First-principles data

## MgCu2Al5 in Immm
DFT (r2SCAN) results
magnesium electric field gradient (V_zz): 0.61 ×10²¹ V/m²
EFG asymmetry parameter η at the Mg site: 0.67
Mg NQCC (absolute value): 2.95 MHz
max. NQR freq. (Mg): 0.825 MHz
copper electric field gradient (V_zz): 1.84 ×10²¹ V/m²
EFG asymmetry parameter η at the Cu site: 0.94

## SrScPd in P4/nmm
DFT (r2SCAN) results
bare intraband plasma frequency ħω_p: 2.98 eV
lowest principal unscreened plasma frequency: 1.88 eV
lowest volume plasmon energy E_p: 9.65 eV
plasmonic quality factor −ε_1/ε_2 at 633 nm: 0.55
α_s (opaque sample): 46 %
light transmittance τ_v of a 10 nm layer: 43 %